Calculated properties

Compound  System  Functional  Remark  Lower bound on log10(r_uptake on Ru(0001) / r_uptake on InGaZnO4) at 150 °C  Lower bound on log10(r_uptake on Ru(0001) / r_uptake on InGaZnO4) at 250 °C  Lower bound on log10(r_uptake on Ru(0001) / r_uptake on InGaZnO4) at 350 °C  Upper estimate of log10 of the uptake rate on Ru(0001) relative to InGaZnO4 at 150 °C  Upper estimate of log10 of the uptake rate on Ru(0001) relative to InGaZnO4 at 250 °C  Upper estimate of log10 of the uptake rate on Ru(0001) relative to InGaZnO4 at 350 °C
clean Ru(0001) compared with amorphous InGaZnO4 with an OH density of 6.9 nm⁻²  initial uptake of tricarbonyl(trimethylenemethane)ruthenium with no inhibitor, precursor pressure of 10 Pa  transition-state theory on rev-vdW-DF2//r2SCAN+rVV10 (no better than guessing on published processes)  this method missed its lab check on sticking probabilities; first steps on ideal surfaces, not a film's selectivity; one patch of a glass that a learned potential made; the limits are for a further step that takes 1 s or no time; the slab has a lower form; this approach missed its lab check on selectivity; uptake on InGaZnO4 may be too low; uptake on Ru(0001) may be too high  10.3  9.3  8.5  12.3  13.4  12.6